Computed values

## C-type yttrium oxide, O$_{\mathrm{i}}$, charge 0, C1 symmetry
RPBE at r²SCAN's lattice results
O-O bond distance at the defect site: 1.490 angstrom

## (101) surface of α-cristobalite SiO$_{2}$ with a single-silanol density of 4.9 nm⁻², O atom (in C12H21O5Ti; bonded to 2 O) of the adsorbed product of the step O-Ti(C5Me5)(OMe)2* + O3 → O-Ti(OMe)2(C5Me5O3)* (earlier: Ti(C5Me5)(OMe)3 binds at O-H and loses OMe as MeOH), coverage 0.61 per nm²
r²SCAN+rVV10 results
remark: the product may have lower forms
bond distance R(O–O): 1.43 angstrom
vertical position with respect to the top non-H surface atom prior to adsorption: 4.5 angstrom